Calculated properties

We ran DFT-r2SCAN on TaP₄ in C2/c, monoclinic and found that its mean Bader basin volume (Ta) is 14.3 Å³ and its mean Bader basin volume (P) is 18.0 Å³.
When HfTaCN in R3m, rhombohedral is calculated with DFT-r2SCAN, the mean Bader basin volume (Hf) is 10.8 Å³, the mean Bader basin volume (Ta) is 11.1 Å³, the mean Bader basin volume (C) is 12.0 Å³ and the mean Bader basin volume (N) is 11.8 Å³.
When Ta₄Cu₂N in Fd-3m, cubic is calculated with DFT-r2SCAN, the mean Bader basin volume (Ta) is 15.1 Å³, the mean Bader basin volume (Cu) is 13.8 Å³ and the mean Bader basin volume (N) is 10.1 Å³.
When CH₃O₇PrS in P4₃, tetragonal is calculated with r2SCAN+rVV10, the mean Bader basin volume (Pr) is 16.5 Å³, the mean Bader basin volume (H) is 2.9 Å³, the mean Bader basin volume (C) is 6.3 Å³, the mean Bader basin volume (S) is 3.3 Å³ and the mean Bader basin volume (O) is 14.8 Å³.
When LaFeRhGe₂ in I-4m2, tetragonal is calculated with DFT-r2SCAN, the mean Bader basin volume (La) is 21.4 Å³, the mean Bader basin volume (Fe) is 13.5 Å³, the mean Bader basin volume (Rh) is 19.8 Å³ and the mean Bader basin volume (Ge) is 19.2 Å³.
We ran DFT-r2SCAN on Sc₂MgRh₄Ga in R-3m, rhombohedral and found that its mean Bader basin volume (Sc) is 9.6 Å³, its mean Bader basin volume (Mg) is 5.2 Å³, its mean Bader basin volume (Rh) is 21.1 Å³ and its mean Bader basin volume (Ga) is 12.9 Å³.
We ran r2SCAN+rVV10 on Au2PoS in Cm and found that its mean Bader basin volume (Au) is 24.3 Å³, its mean Bader basin volume (Po) is 27.8 Å³ and its mean Bader basin volume (S) is 21.3 Å³.
When YMgCu₂Ge₂ in P-3m1, trigonal is calculated with DFT-r2SCAN, the mean Bader basin volume (Y) is 15.7 Å³, the mean Bader basin volume (Mg) is 5.6 Å³, the mean Bader basin volume (Cu) is 16.9 Å³ and the mean Bader basin volume (Ge) is 23.9 Å³.